Simulation summary

crystal	space group	case	theory	ε_⊥ (normal to the (001) plane) [%]
PuNTe	P4/nmm, no. 129	+1% equibiaxial strain in (001)	DFT-PBEsol	-1.191
BaCrS2	P4/nmm, no. 129	+3% equibiaxial strain in (001)	DFT-PBEsol	-0.973
UCoGa5	P4/mmm, no. 123	+1.5% equibiaxial strain in (001)	DFT-r2SCAN	-1.010
Ir3Si	I4/mcm, no. 140	+3% equibiaxial strain in (001)	DFT-r2SCAN	-2.692
TiPtGe	P4/nmm, no. 129	+1.5% equibiaxial strain in (001)	DFT-r2SCAN	-1.466
tetragonal TiRh	-	+1% equibiaxial strain in (001)	DFT-r2SCAN	-1.355
CoPtNi3Al5	I4mm	-1.5% biaxial strain in the (001) plane	DFT-r2SCAN	2.318
Ti6CoPt	I4/mmm, no. 139	-1% equibiaxial strain in (001)	DFT-r2SCAN	1.298
Ti2CrN3	I4/mmm, no. 139	-2.25% equibiaxial strain in (001)	DFT-PBEsol	1.080
USbBi	P4/nmm, no. 129	+2.4% equibiaxial strain in (001)	DFT-PBEsol	-1.285
La2CuIrAs2O2	P-4m2, no. 115	-3% equibiaxial strain in (001)	DFT-r2SCAN	4.001
TlSe-type In0.5Ga0.5Se	-	+2.4% equibiaxial strain in (001)	DFT-r2SCAN	-0.837
Ti2ZnGa	P4/mmm, no. 123	+2.4% equibiaxial strain in (001)	DFT-r2SCAN	-3.144
TiTaO4	I-4m2	+0.8% biaxial strain in the (001) plane	DFT-r2SCAN	-1.067
CuAu-ordered GaP0.5As0.5	P-4m2, no. 115	+2% equibiaxial strain in (001)	DFT-PBEsol	-1.824
LaRu2GeSi	I4mm, no. 107	+0.75% equibiaxial strain in (001)	DFT-r2SCAN	-0.650